Relaxed structures from a DFT study of Se on As's site at the As core of the Lomer edge dislocation in GaAs (F-43m)

They can include metastable forms and reference structures, such as a clean host or a free molecule. Learned potentials proposed many of the starting structures, and made any amorphous part.

The defect in the dipole's cell (As279Ga280Se, charge +1), relaxed in r2SCAN:
560
Lattice="19.9079 -20.1493 -2.0116 19.9108 20.1493 1.9971 0 0 16.0337" pbc="T T T"
As 18.073 -16.515 -0.019
As 22.082 -16.545 -0.006
Ga 24.433 -12.277 -0.008
Ga 20.441 -12.241 -0.005
Ga 16.546 -12.138 -0.005
Ga 12.631 -11.977 -0.005
As 26.512 -10.883 -0.01
As 18.532 -10.752 -0.007
As 22.454 -10.809 -0.009
As 10.616 -10.673 -0.005
As 14.638 -10.678 -0.006
Ga 8.636 -6.675 -0.003
Ga 12.6 -6.674 -0.005
Ga 16.498 -6.563 -0.006
Ga 20.366 -6.474 -0.008
Ga 24.373 -6.469 -0.01
Ga 28.457 -6.384 -0.011
Ga 32.565 -6.391 -0.012
As 10.616 -5.361 -0.004
As 6.73 -5.222 -0.003
As 14.505 -5.224 -0.005
As 18.355 -5.037 -0.008
As 22.316 -5.027 -0.009
As 26.351 -4.977 -0.011
As 34.68 -4.99 -0.012
As 30.514 -4.861 -0.011
Ga 9.403 -1.238 -0.004
Ga 11.838 -1.239 -0.004
Ga 37.077 -0.86 -0.014
Ga 5.566 -0.827 -0.002
Ga 15.682 -0.823 -0.007
Ga 1.599 -0.749 0
Ga 19.693 -0.743 -0.008
Ga 23.726 -0.699 -0.009
Ga 27.813 -0.623 -0.011
Ga 33.182 -0.637 -0.013
Ga 19.994 -17.933 0.068
As 19.568 -19.409 1.998
Ga 18.297 -15.094 1.999
Ga 22.268 -15.125 2.011
As 20.331 -13.67 1.996
As 24.355 -13.732 1.997
As 16.478 -13.522 1.995
Ga 18.53 -9.358 1.998
Ga 22.453 -9.364 1.996
Ga 26.497 -9.394 1.995
Ga 30.519 -9.407 1.993
Ga 10.617 -9.331 2
Ga 14.627 -9.332 1.998
As 8.607 -8.016 2.001
As 12.625 -8.016 1.999
As 16.578 -7.933 1.998
As 20.47 -7.898 1.996
As 24.462 -7.929 1.995
As 28.508 -7.878 1.994
Ga 10.618 -4.03 2
Ga 6.851 -3.864 2.001
Ga 14.389 -3.864 1.999
Ga 18.161 -3.625 1.997
Ga 22.128 -3.596 1.995
Ga 34.785 -3.552 2.001
Ga 26.213 -3.522 1.994
Ga 30.499 -3.372 1.994
As 8.794 -2.51 2
As 12.442 -2.514 2
As 5.126 -2.21 2.004
As 16.112 -2.214 1.998
As 36.97 -2.164 2.037
As 20.049 -2.148 1.997
As 24.056 -2.118 1.995
As 28.215 -2.025 1.994
As 32.806 -2.032 1.997
Ga 8.196 1.91 2.003
Ga 13.057 1.907 1.998
Ga 4.081 2.1 2.016
Ga 17.183 2.097 1.997
Ga 21.193 2.145 1.996
Ga 25.129 2.206 1.996
Ga 35.923 2.203 2.006
Ga 28.792 2.682 1.994
Ga 32.259 2.682 1.996
As 10.619 3.106 2
As 6.253 3.47 2.003
As 14.995 3.467 1.998
As 19.1 3.584 1.997
As 23.069 3.637 1.996
As 26.77 3.933 1.994
As 34.285 3.932 1.991
As 30.527 4.278 1.993
Ga 8.6 7.718 2.001
Ga 12.633 7.715 2
Ga 16.711 7.863 1.998
Ga 20.705 7.898 1.997
Ga 24.598 8.008 1.995
Ga 28.511 8.172 1.993
As 10.616 9.24 2
As 14.63 9.263 1.999
As 18.69 9.335 1.998
As 22.611 9.396 1.995
As 26.503 9.473 1.994
Ga 24.647 13.589 1.995
Ga 16.756 13.669 1.999
Ga 20.78 13.668 1.997
As 18.822 15.113 1.997
As 22.786 15.117 1.996
Ga 19.959 -17.99 4.007
As 22.054 -16.562 4.003
As 18.075 -16.511 4.001
Ga 24.434 -12.278 4.001
Ga 20.44 -12.245 4.002
Ga 16.547 -12.142 4.001
Ga 12.631 -11.978 4.003
As 26.512 -10.883 3.999
As 18.532 -10.754 4.001
As 22.454 -10.811 3.999
As 10.616 -10.673 4.003
As 14.64 -10.681 4.001
Ga 8.636 -6.675 4.005
Ga 12.6 -6.675 4.003
Ga 16.498 -6.564 4.002
Ga 20.366 -6.475 4
Ga 24.373 -6.469 3.999
Ga 28.459 -6.382 3.998
Ga 32.568 -6.389 4
As 10.617 -5.362 4.004
As 6.73 -5.222 4.005
As 14.505 -5.225 4.003
As 18.355 -5.037 4.001
As 22.317 -5.027 4
As 26.352 -4.977 3.998
As 34.683 -4.989 4.007
As 30.516 -4.86 3.999
Ga 9.406 -1.239 4.005
Ga 11.84 -1.24 4.005
Ga 5.57 -0.822 4.01
Ga 15.682 -0.823 4.002
Ga 1.564 -0.737 4.018
Ga 19.693 -0.743 4.001
Ga 23.727 -0.699 4
Ga 37.314 -0.686 4.007
Ga 27.814 -0.622 3.999
Ga 33.214 -0.626 3.999
As 7.76 0.531 4.007
As 13.486 0.528 4.003
As 3.692 0.697 4.014
As 17.557 0.695 4.001
As 21.587 0.745 4
As 25.622 0.817 4
As 35.42 0.818 4.001
As 29.28 1.342 3.998
As 31.766 1.346 3.998
Ga 10.619 4.632 4.005
Ga 6.409 4.913 4.01
Ga 14.834 4.908 4.003
Ga 18.886 5.007 4.001
Ga 22.852 5.053 4
Ga 26.68 5.306 3.998
Ga 34.372 5.307 3.997
Ga 30.525 5.579 3.997
As 8.585 6.214 4.005
As 12.653 6.211 4.004
As 16.796 6.411 4.002
As 20.815 6.476 4.001
As 24.665 6.631 3.999
As 28.516 6.838 3.998
As 32.536 6.837 3.995
Ga 14.639 10.75 4.004
Ga 18.69 10.779 4.002
Ga 22.615 10.788 4
Ga 26.516 10.818 3.998
As 16.677 12.216 4.004
As 20.672 12.249 4.002
As 24.564 12.22 3.998
As 12.625 12.268 4.005
Ga 19.019 16.538 3.997
Ga 22.984 16.536 3.994
As 21.085 18.023 4.001
As 19.562 -19.402 6.006
Ga 18.294 -15.09 6.005
Ga 22.263 -15.132 6.004
As 20.331 -13.671 6.005
As 24.351 -13.734 6.003
As 16.476 -13.52 6.006
Ga 18.53 -9.359 6.006
Ga 22.453 -9.364 6.003
Ga 26.498 -9.393 6.003
Ga 10.617 -9.331 6.008
Ga 14.629 -9.335 6.006
As 8.608 -8.016 6.009
As 12.626 -8.018 6.007
As 16.578 -7.934 6.006
As 20.47 -7.899 6.004
As 24.462 -7.929 6.003
As 28.509 -7.877 6.002
Ga 10.62 -4.03 6.008
Ga 6.853 -3.864 6.01
Ga 14.391 -3.864 6.008
Ga 18.162 -3.625 6.005
Ga 22.129 -3.596 6.004
Ga 26.216 -3.521 6.002
Ga 34.823 -3.52 6.002
Ga 30.511 -3.365 6.002
As 8.796 -2.51 6.009
As 12.444 -2.514 6.009
As 5.129 -2.212 6.012
As 16.113 -2.214 6.006
As 20.049 -2.148 6.005
As 24.057 -2.118 6.004
As 36.996 -2.118 6.001
As 28.218 -2.024 6.002
As 32.821 -2.026 6.003
Ga 8.195 1.912 6.011
Ga 13.056 1.907 6.007
Ga 4.068 2.105 6.018
Ga 17.183 2.097 6.005
Ga 21.193 2.145 6.004
Ga 25.128 2.206 6.004
Ga 35.923 2.211 6.004
Ga 28.791 2.682 6.002
Ga 32.257 2.684 6.003
As 10.62 3.107 6.009
As 6.249 3.469 6.012
As 14.996 3.467 6.007
As 19.099 3.584 6.006
As 23.069 3.637 6.005
As 26.769 3.933 6.002
As 34.28 3.934 6.001
As 30.524 4.279 6.001
Ga 8.601 7.719 6.01
Ga 12.634 7.715 6.008
Ga 16.712 7.863 6.007
Ga 20.705 7.899 6.005
Ga 24.598 8.008 6.003
Ga 28.511 8.173 6.002
As 10.617 9.241 6.009
As 14.631 9.263 6.008
As 18.69 9.336 6.007
As 22.611 9.396 6.004
As 26.503 9.473 6.002
Ga 24.645 13.592 5.999
Ga 16.764 13.676 6.007
Ga 20.779 13.673 6.005
As 18.827 15.122 6.008
As 22.785 15.123 6
Ga 19.959 -17.989 8.004
As 22.054 -16.562 8.006
As 18.075 -16.511 8.009
Ga 24.434 -12.278 8.005
Ga 20.441 -12.245 8.007
Ga 16.547 -12.142 8.011
Ga 12.631 -11.977 8.012
As 26.513 -10.883 8.006
As 18.532 -10.754 8.01
As 22.454 -10.811 8.007
As 10.616 -10.673 8.013
As 14.64 -10.68 8.012
Ga 8.637 -6.676 8.014
Ga 12.601 -6.675 8.011
Ga 16.499 -6.564 8.01
Ga 20.367 -6.475 8.008
Ga 24.374 -6.468 8.007
Ga 28.462 -6.38 8.006
Ga 32.576 -6.38 8.005
As 10.618 -5.362 8.012
As 6.731 -5.224 8.013
As 14.505 -5.225 8.011
As 18.356 -5.038 8.009
As 22.317 -5.027 8.008
As 26.354 -4.976 8.006
As 34.693 -4.976 8.004
As 30.52 -4.857 8.005
Ga 9.407 -1.238 8.012
Ga 11.84 -1.24 8.013
Ga 5.567 -0.819 8.015
Ga 15.682 -0.823 8.01
Ga 1.553 -0.735 8.017
Ga 19.693 -0.743 8.009
Ga 23.726 -0.699 8.008
Ga 37.326 -0.693 8.003
Ga 27.814 -0.621 8.006
Ga 33.226 -0.62 8.004
As 7.759 0.531 8.014
As 13.486 0.528 8.011
As 3.688 0.697 8.016
As 17.557 0.695 8.009
As 21.587 0.745 8.008
As 25.622 0.817 8.008
As 35.429 0.817 8.003
As 29.28 1.342 8.006
As 31.767 1.345 8.005
Ga 10.62 4.633 8.013
Ga 6.409 4.914 8.014
Ga 14.834 4.908 8.011
Ga 18.887 5.007 8.01
Ga 22.852 5.053 8.009
Ga 26.679 5.306 8.007
Ga 34.371 5.309 8.004
Ga 30.524 5.58 8.005
As 8.585 6.214 8.013
As 12.654 6.212 8.012
As 16.797 6.411 8.011
As 20.815 6.477 8.01
As 24.665 6.631 8.007
As 28.515 6.839 8.007
As 32.534 6.838 8.004
Ga 10.613 10.744 8.014
Ga 14.641 10.753 8.012
Ga 18.691 10.781 8.01
Ga 22.615 10.79 8.008
Ga 26.515 10.82 8.006
As 16.679 12.22 8.012
As 24.563 12.222 8.005
As 12.627 12.269 8.015
As 20.673 12.252 8.01
Ga 22.992 16.528 8.01
Ga 19.019 16.556 8.011
As 21.101 18.005 8.012
As 19.568 -19.408 10.013
Ga 18.297 -15.094 10.011
Ga 22.267 -15.124 9.998
As 20.331 -13.67 10.013
As 24.355 -13.732 10.01
As 16.478 -13.522 10.018
Ga 18.53 -9.357 10.013
Ga 22.454 -9.363 10.01
Ga 26.498 -9.393 10.01
Ga 10.617 -9.331 10.017
Ga 14.628 -9.332 10.015
As 8.608 -8.016 10.018
As 12.625 -8.016 10.016
As 16.578 -7.932 10.015
As 20.47 -7.898 10.013
As 24.463 -7.928 10.011
As 28.509 -7.878 10.009
Ga 10.62 -4.03 10.016
Ga 6.853 -3.864 10.017
Ga 14.391 -3.864 10.016
Ga 18.162 -3.625 10.013
Ga 22.129 -3.596 10.012
Ga 26.216 -3.521 10.01
Ga 34.823 -3.52 10.007
Ga 30.511 -3.364 10.009
As 8.796 -2.51 10.016
As 12.444 -2.514 10.017
As 5.129 -2.212 10.018
As 16.113 -2.214 10.014
As 20.049 -2.148 10.013
As 24.057 -2.118 10.012
As 36.996 -2.118 10.005
As 28.218 -2.024 10.01
As 32.821 -2.026 10.006
Ga 8.195 1.912 10.017
Ga 13.056 1.907 10.015
Ga 4.068 2.105 10.015
Ga 17.183 2.097 10.013
Ga 21.193 2.145 10.013
Ga 25.128 2.206 10.012
Ga 35.923 2.211 10.002
Ga 28.791 2.682 10.01
Ga 32.257 2.684 10.007
As 10.62 3.107 10.017
As 6.249 3.469 10.017
As 14.996 3.467 10.015
As 19.099 3.584 10.014
As 23.069 3.637 10.013
As 26.769 3.933 10.011
As 34.281 3.934 10.008
As 30.524 4.279 10.009
Ga 8.601 7.719 10.017
Ga 12.635 7.716 10.016
Ga 16.713 7.864 10.015
Ga 20.705 7.9 10.013
Ga 24.598 8.009 10.012
Ga 28.51 8.174 10.011
As 10.617 9.24 10.017
As 14.632 9.264 10.016
As 18.69 9.337 10.015
As 22.612 9.398 10.012
As 26.502 9.475 10.011
Ga 24.649 13.587 10.011
Ga 16.766 13.68 10.015
Ga 20.779 13.675 10.014
As 18.827 15.124 10.014
As 22.791 15.115 10.013
Ga 19.993 -17.934 11.944
As 18.072 -16.515 12.029
As 22.081 -16.546 12.014
Ga 24.434 -12.277 12.014
Ga 20.441 -12.241 12.014
Ga 16.546 -12.138 12.018
Ga 12.631 -11.977 12.02
As 26.512 -10.883 12.014
As 18.532 -10.752 12.018
As 22.455 -10.809 12.015
As 10.616 -10.673 12.021
As 14.638 -10.678 12.019
Ga 8.636 -6.675 12.022
Ga 12.6 -6.674 12.02
Ga 16.498 -6.563 12.019
Ga 20.367 -6.474 12.016
Ga 24.374 -6.468 12.015
Ga 28.459 -6.383 12.013
Ga 32.568 -6.389 12.01
As 10.617 -5.361 12.021
As 6.73 -5.222 12.022
As 14.505 -5.224 12.02
As 18.355 -5.037 12.018
As 22.317 -5.027 12.016
As 26.352 -4.976 12.014
As 34.683 -4.989 12.001
As 30.516 -4.86 12.011
Ga 9.407 -1.239 12.02
Ga 11.84 -1.24 12.021
Ga 5.57 -0.822 12.021
Ga 15.682 -0.823 12.018
Ga 1.564 -0.736 12.014
Ga 19.693 -0.743 12.017
Ga 23.727 -0.699 12.016
Ga 37.314 -0.686 11.999
Ga 27.814 -0.622 12.014
Ga 33.214 -0.626 12.009
As 7.76 0.531 12.021
As 13.486 0.528 12.019
As 3.692 0.697 12.018
As 17.557 0.695 12.017
As 21.587 0.745 12.017
As 25.622 0.817 12.016
As 35.42 0.818 12.004
As 29.28 1.342 12.014
As 31.766 1.346 12.011
Ga 10.62 4.632 12.021
Ga 6.409 4.913 12.02
Ga 14.834 4.908 12.019
Ga 18.887 5.007 12.018
Ga 22.852 5.053 12.017
Ga 26.68 5.307 12.015
Ga 34.372 5.307 12.011
Ga 30.525 5.58 12.013
As 8.585 6.214 12.021
As 12.653 6.212 12.02
As 16.797 6.411 12.019
As 20.815 6.477 12.018
As 24.666 6.631 12.016
As 28.515 6.839 12.015
As 32.536 6.837 12.013
Ga 10.613 10.743 12.02
Ga 14.641 10.753 12.02
Ga 18.69 10.781 12.019
Ga 22.615 10.79 12.017
Ga 26.515 10.82 12.017
As 16.679 12.22 12.019
As 24.563 12.223 12.018
As 12.627 12.269 12.018
As 20.673 12.252 12.017
Ga 22.992 16.527 12.017
Ga 19.019 16.556 12.018
As 21.101 18.004 12.016
Se 19.56 -19.371 14.023
Ga 18.298 -15.08 14.021
Ga 22.267 -15.117 14.021
As 20.331 -13.664 14.021
As 24.356 -13.73 14.02
As 16.476 -13.517 14.023
Ga 18.53 -9.357 14.023
Ga 22.453 -9.363 14.02
Ga 26.496 -9.394 14.019
Ga 30.519 -9.407 14.017
Ga 10.617 -9.331 14.025
Ga 14.627 -9.331 14.023
As 8.607 -8.016 14.026
As 12.625 -8.016 14.024
As 16.578 -7.932 14.023
As 20.47 -7.898 14.021
As 24.462 -7.929 14.019
As 28.507 -7.879 14.018
Ga 10.617 -4.03 14.025
Ga 6.85 -3.864 14.026
Ga 14.389 -3.864 14.024
Ga 18.161 -3.625 14.022
Ga 22.128 -3.596 14.02
Ga 34.785 -3.552 14.008
Ga 26.213 -3.522 14.019
Ga 30.499 -3.372 14.017
As 8.794 -2.509 14.024
As 12.442 -2.514 14.026
As 5.126 -2.21 14.026
As 16.112 -2.214 14.023
As 36.97 -2.163 13.969
As 20.049 -2.148 14.022
As 24.056 -2.118 14.02
As 28.215 -2.025 14.018
As 32.806 -2.032 14.012
Ga 8.196 1.91 14.026
Ga 13.056 1.907 14.023
Ga 4.08 2.1 14.016
Ga 17.183 2.097 14.022
Ga 21.193 2.145 14.021
Ga 25.129 2.206 14.02
Ga 35.922 2.203 13.999
Ga 28.792 2.682 14.017
Ga 32.259 2.682 14.014
As 10.619 3.106 14.025
As 6.252 3.47 14.026
As 14.996 3.466 14.024
As 19.1 3.584 14.022
As 23.069 3.637 14.021
As 26.77 3.933 14.019
As 34.285 3.932 14.018
As 30.527 4.279 14.018
Ga 8.6 7.718 14.025
Ga 12.634 7.715 14.024
Ga 16.712 7.863 14.023
Ga 20.705 7.899 14.022
Ga 24.598 8.008 14.02
Ga 28.511 8.173 14.019
As 10.616 9.24 14.025
As 14.631 9.263 14.023
As 18.69 9.336 14.023
As 22.611 9.396 14.02
As 26.503 9.473 14.02
Ga 24.645 13.592 14.024
Ga 16.764 13.676 14.024
Ga 20.779 13.673 14.022
As 18.827 15.122 14.02
As 22.785 15.123 14.026
As 7.754 0.531 16.031
As 13.485 0.528 16.028
As 3.693 0.71 16.033
As 17.557 0.695 16.026
As 21.587 0.745 16.025
As 25.622 0.817 16.025
As 35.394 0.841 16.02
As 29.277 1.343 16.023
As 31.761 1.351 16.021
Ga 10.619 4.631 16.03
Ga 6.409 4.912 16.031
Ga 14.833 4.908 16.028
Ga 18.886 5.007 16.026
Ga 22.852 5.053 16.025
Ga 26.68 5.306 16.023
Ga 34.373 5.308 16.021
Ga 30.526 5.579 16.022
As 8.585 6.214 16.03
As 12.653 6.211 16.029
As 16.796 6.411 16.027
As 20.815 6.476 16.026
As 24.666 6.631 16.024
As 28.516 6.838 16.023
As 32.536 6.837 16.021
Ga 14.638 10.75 16.028
Ga 18.69 10.779 16.027
Ga 22.615 10.788 16.025
Ga 26.516 10.818 16.024
As 16.677 12.216 16.027
As 20.672 12.249 16.025
As 24.563 12.22 16.025
As 12.625 12.268 16.027
Ga 19.019 16.538 16.032
Ga 22.984 16.536 16.032
As 21.085 18.023 16.026
